Calculated properties

[rVV10] InSe in C2/m, -1.5% biaxial strain in the (100) plane (remark: doubtful: it relaxed to a cell whose proportions differ from the given one's by over 8%): strain energy per atom = 2.089 meV atom⁻¹, mean in-plane stress σ_∥ (positive = tensile) = -0.822 GPa
[r2SCAN] ordered Sr₀.₅Ca₀.₅S in P4/mmm, +3% (001) biaxial strain, out-of-plane dimension fixed: strain energy per atom = 18.34 meV atom⁻¹, mean in-plane stress σ_∥ (positive = tensile) = 3.648 GPa
[PBEsol] Tl₂HSeBr in P2₁/m, ε_biax = +2.4% in the (001) plane: strain energy per atom = 1.904 meV atom⁻¹, mean in-plane stress σ_∥ (positive = tensile) = 0.462 GPa
[PBEsol] MgV2O6 in C2/m, -1.6% biaxial strain in the (010) plane: strain energy per atom = 2.090 meV atom⁻¹, mean in-plane stress σ_∥ (positive = tensile) = -1.546 GPa
[optB88-vdW] LaBrI₂ in Cmcm, ε_biax = +1.5% in the (010) plane: strain energy per atom = 3.446 meV atom⁻¹, mean in-plane stress σ_∥ (positive = tensile) = 0.951 GPa
[PET-OMAD-S (machine-learned potential)] RbCsMgBrCl₃ in I4mm, ε_biax = +1% in the (001) plane: strain energy per atom = 0.848 meV atom⁻¹, mean in-plane stress σ_∥ (positive = tensile) = 0.436 GPa
[PBEsol] MgZn₂O₃ in I4/mmm, +1.6% (001) biaxial strain, out-of-plane dimension fixed: strain energy per atom = 5.338 meV atom⁻¹, mean in-plane stress σ_∥ (positive = tensile) = 5.673 GPa
[LAK] plumbous chloride in P2₁/m, +1.5% (100) biaxial strain, out-of-plane dimension fixed: strain energy per atom = 2.252 meV atom⁻¹, mean in-plane stress σ_∥ (positive = tensile) = 0.861 GPa
[MS1] rhombohedral lanthanum aluminium oxide in R-3c, uniaxial strain ε = -0.8% along [0001]: strain energy per atom = 0.900 meV atom⁻¹, uniaxial stress (tension positive) = -3.033 GPa
[SCAN] MgZnO2 in P3m1, +2% biaxial strain in the (0001) plane, other dimensions held: strain energy per atom = 8.974 meV atom⁻¹, mean in-plane stress σ_∥ (positive = tensile) = 6.128 GPa
[r2SCAN] ordered In₀.₆Al₀.₄P₀.₈Sb₀.₂ in Imm2, [100] axis strained by +1.6%, remaining dimensions unchanged: strain energy per atom = 2.500 meV atom⁻¹, uniaxial stress (tension positive) = 1.963 GPa
[r2SCAN] Ga₂SiS in I-42d, uniaxial strain ε = +1% along [100]: strain energy per atom = 0.474 meV atom⁻¹, uniaxial stress (tension positive) = 0.713 GPa
[MEAM (force field)] B1 aluminium nitride, ε_biax = -1% in the (110) plane: strain energy per atom = 3.727 meV atom⁻¹, mean in-plane stress σ_∥ (positive = tensile) = -7.157 GPa
[OFR2] zinc-blende aluminum monophosphide, ε_biax = -0.5% in the (110) plane: strain energy per atom = 0.654 meV atom⁻¹, mean in-plane stress σ_∥ (positive = tensile) = -0.904 GPa
[rSCAN] GaAlNP in P3m1, -2.25% uniaxial strain along [11-20]: strain energy per atom = 4.303 meV atom⁻¹, uniaxial stress (tension positive) = -4.173 GPa
[GFN1-xTB (tight binding)] GeSiC2 in R3m, -0.5% uniaxial strain along [0001]: strain energy per atom = 0.366 meV atom⁻¹, uniaxial stress (tension positive) = -1.933 GPa